{"compound": "Zn on Al's site near the interface of amorphous Al2O3 on amorphous InGaZn4O7", "system": "0.9 Å into the amorphous Al2O3 from interface 1, at a site bonded to 4 O", "method": "HSE06 hybrid DFT", "remark": "one site in one model", "net spin magnetic moment in charge state -1 [Bohr magnetons]": 0.00, "nearest-neighbor distance of the Zn atom, to O, charge state -1 [Å]": 1.926, "intrinsic atomic orbital charge, Zn atom, q = -1 [e]": 1.53}
{"compound": "vacant Si site near the interface between a SiO2 overlayer and Si0.75Ge0.25(001) constrained to the in-plane lattice of Si", "system": "0.6 Å into the Si0.75Ge0.25 from interface 2, at a site bonded to 2 O + 2 Si", "method": "HSE06 hybrid DFT", "remark": "one site in one model", "net spin magnetic moment in charge state -1 [Bohr magnetons]": 1, "minimum cross-vacancy O-Si distance, q = -1 [Å]": 1.64, "maximum Hirshfeld spin moment on a single atom (Si), charge state -1 [Bohr magnetons]": 0.55}